DFT results

formula  space group  system  functional  remark  result
amorphous Al2O3 with 7.2 OH per nm²  -  reaction [C4H10O3P]* + Mo(PhEt)2 → [C4H10O3P]Mo(PhEt)* + PhEt (Mo(PhEt)2 = bis(ethylbenzene)molybdenum) at a full inhibitor layer of butylphosphonic acid (bound by BuPO3H2 + OH* → PC4H10O3* + H2O; 5.4 per nm²), less one molecule per cell,, 1.11 nm² cell  rev-vdW-DF2//r²SCAN+rVV10  not checked against measurements; from a constrained structure, not a true saddle; one patch of a glass that a learned potential made; the products lie above the transition state; the reference layer relaxed to a lower form; the slab has a lower form  transition-state energy relative to the separated reactants 1.90 eV
amorphous SiO2 with an areal OH density of 4.1 groups/nm²  -  reaction O-H* + SiMe3(NHSiMe3) → O-SiMe3* + SiMe3(NH2) (first ligand exchange), surface cell area 1.45 nm²  ωB97M-V//r²SCAN+rVV10  not checked against measurements; one patch of a glass that a learned potential made  reactant adsorption energy (negative if bound) -1.08 eV; overall reaction energy, from separated reactants to separated products -0.81 eV; energy of reaction from isolated reactants to isolated products, at the best site identified -0.87 eV; pre-desorption reaction energy, from separated reactants to adsorbed products -1.53 eV; energy needed to release the adsorbed product into the gas phase 0.72 eV
iPrOH adsorbed on Si(111), with one H on each top Si atom  -  adsorbed as the whole molecule, 0.87 per square nanometre  rev-vdW-DF2//r²SCAN+rVV10  not checked against measurements  binding energy to the surface (negative if bound) -0.27 eV
Ru  P63/mmc  solute Si on the (0001) surface, unreconstructed, with the A step (close-packed, with a square microfacet), on the vicinal (01-19) surface with terraces 10.5 Å wide on average, between A and B steps in turn, one Si per 8.1 Å of step, with Si as an adatom on the terrace, in an fcc hollow  GGA-PBEsol  not checked against measurements; on a coarse k-mesh  energy relative to the most stable adatom site on the terrace 0.32 eV
HfZrO4  Pc  Sr on Hf's site next to interstitial H, polar orthorhombic phase, Hf and Zr in alternate (001) planes, charge -1, C1 symmetry, local vibrational mode: the 2nd highest of 2, a bend or wag of H across its bond to O  RPBE at r²SCAN's lattice  -  harmonic vibrational frequency 927 cm⁻¹
gaseous MgCp2  -  name: bis(cyclopentadienyl)magnesium  B2GP-PLYP-D3(BJ)//ωB97X-D3(BJ)  not checked against measurements; the ion is at best metastable  adiabatic electron affinity (EA_a) -0.33 eV; vertical electron detachment energy of the anion 1.07 eV
4H-SiC  P63mc, #186  nitrogen atom occupying a carbon lattice site complexed with an oxygen interstitial, polytype 4H, defect charge -1, C position with 4-fold Si coordination at 1.89 Å  r2SCAN meta-GGA  -  Q_C (Bader, single atom at r = 3.6 Å from the defect centre) -2.69 e; 2-atom average of the Si net atomic charge (Bader) at 3.7 Å from the defect center 2.71 e; Q_C (Bader, single atom at r = 3.8 Å from the defect centre) -2.75 e; 2-atom average of the Si net atomic charge (Bader) at 4.2 Å from the defect center 2.75 e; Q_C (Bader, single atom at r = 4.6 Å from the defect centre) -2.71 e
the reaction BHN(C(CH3)(NCH3))(CH3)* → Me-amd* + BH* on Ir(111)  -  Me-amd: N,N'-dimethylacetamidinate  r²SCAN+rVV10//rev-vdW-DF2  the same calculation in rev-vdW-DF2 missed its lab check  activation energy from the adsorbed reactant 0.63 eV
gas-phase dissociation GaMe2(NHtBu) → GaMe2 + NHtBu  -  -  ωB97M-V//ωB97X-D3(BJ)  not checked against measurements  bond dissociation energy at 0 K 3.69 eV
fourth transition state in the aqueous cleavage of the Si-N bond of Si(OH)3-NHCH3 (a cluster model of SiCN) by F⁻  -  3 further explicit waters, etchant at 1 mol/L, associative path; at this point: Si-N breaks  ωB97M-V/SMD//B3LYP-D4  -  Wiberg bond index of the Si–N bond to the leaving group 0.15; q_IAO(central Si) 1.90 e; IAO charge on the leaving N -0.66 e
gaseous RuF2(NH2)  -  name: amidodifluororuthenium  binary-encounter-Bethe (BEB) theory on Hartree-Fock orbitals with an ωB97M-V threshold  not checked against measurements; Hartree-Fock's electronic state may differ from DFT's; a ground state's spin is unsure  maximum total electron ionization cross section σ_max 8.68 Å²; E(σ_max) for electron-impact ionization 102 eV
a-In–Ga–Zn–O with cation ratio In:Ga:Zn = 4:2:3  -  O atom (bonded to 2 In and 1 Ga at 1.84 to 2.19 Å), melt-quench model no. 6, without defects  r2SCAN meta-GGA  such values missed their lab check; a learned potential made the glass; the sign means little, as η is near 1  ¹⁷O quadrupolar coupling constant C_Q 4.74 MHz; EFG asymmetry parameter η 0.97
first transition state in the aqueous cleavage of the Si-N bond of Si(OH)2-NH in the ring Si(OH)2NH(SiH2NH)2 (a cluster model of silicon nitride) by HF  -  3 further explicit waters, etchant at 1 mol/L, associative path; at this point: Si-F forms  ωB97M-V/SMD//B3LYP-D4  -  Wiberg bond index of the Si–N bond to the leaving group 0.51; q_IAO(central Si) 1.84 e; IAO charge on the leaving N -0.95 e; Wiberg index for the partially formed Si-F bond 0.15
splitting of the silicon–hydrogen bond of Si(GeH3)(OH)2–H (a cluster mimicking SiGe) by solvent water  -  associative route in pure H₂O, 3 explicit waters in addition to the reactants  ωB97M-V/SMD//B3LYP-D4  this method missed its lab check  electronic energy of the reactant complex relative to the isolated reactants -41.4 kJ/mol; electronic energy ΔE of transition state 1 (2 hydrogen transfers and Si–O bond formation) referenced to the free reactants 32.8 kJ/mol; electronic energy of INT (adduct) relative to infinitely separated reactants 28.3 kJ/mol; relative electronic energy of TS2 (Si–H scission with H transfer, separated reactants = 0) 55.7 kJ/mol; electronic energy of the exit-channel complex relative to the separated-reactant asymptote -98.5 kJ/mol
oxygen interstitial (O_i) in a-In-Ga-Zn-O with In:Ga:Zn = 1:1:4  -  at a site where it rests at charge 0 as a peroxide ion, with O bonded to Zn at 2.09 Å, Zn at 2.48 Å, In at 2.58 Å, and O bonded to Zn at 2.07 Å, In at 2.20 Å, In at 2.23 Å  HSE06 (relaxed in HSE06)  a learned potential made the glass; not checked against measurements, and a related check on crystals missed; one site in one model  trap depth E_c − E_t (0/−) 0.90 eV; trap depth E_c − E_t (−/2−) 1.09 eV; trap level E_t − E_v (0/2−) 1.44 eV; trap level E_t − E_v (0/−) 1.53 eV; trap level E_t − E_v (−/2−) 1.34 eV
N on O's site in amorphous In-Ga-Zn oxide (In:Ga:Zn = 1:2:1)  -  at an O site originally bonded to Ga at 1.84 Å, Ga at 1.87 Å, Zn at 2.33 Å  HSE06 (relaxed in HSE06)  a learned potential made the glass; not checked against measurements, and a related check on crystals missed; one site in one model  effective electron–electron correlation energy U 0.46 eV